Simulation summary

the gas-phase abstraction SiH3N(CH3)2 + H → SiH2N(CH3)2 + H2 by ωB97X-D3(BJ) => bond length d_H-H (new bond in product 2) 0.76 Å, Mayer bond order of the newly formed hydrogen–hydrogen bond in the second product 1.00
the reaction CH2CC* → CH2* + C2* on N-terminated ε-TaN(10-11) by r2SCAN+rVV10//rev-vdW-DF2 (remark: the same calculation in rev-vdW-DF2 missed its lab check) => activation energy (E_a) relative to the adsorbed reactant state 1.41 eV
an O vacancy with added Cl near the interface of amorphous SiO2 on amorphous InGaZnO4 (model 2), 5.7 Å into the amorphous SiO2 from interface 1 by r²SCAN (remark: one site in one model; not checked against measurements) => binding energy of Cl relative to a free Cl atom (positive if bound), charge state +1 before and after binding 4.27 eV, binding energy of Cl relative to a free Cl atom (positive if bound), charge state 0 before and after binding 1.12 eV, energy gain on capture of a free Cl atom (positive if bound), Fermi level at the a-InGaZnO₄ valence band maximum 2.37 eV, energy released on binding a free Cl atom, with the Fermi level at mid-gap of amorphous InGaZnO₄ 3.13 eV, binding energy with respect to atomic Cl (positive = exothermic binding) at E_F = E_C of amorphous InGaZnO₄ 2.43 eV
the gas-phase dissociation tBu-dad⁺ → (CH3)2CNCHCHNC(CH3)3 + CH3⁺, parent molecule: 1,4-di-tert-butyl-1,4-diazabutadiene by ωB97M-V//ωB97X-D3(BJ) (remark: not checked against measurements; the ion is at best metastable) => energy of dissociation at 0 K 4.25 eV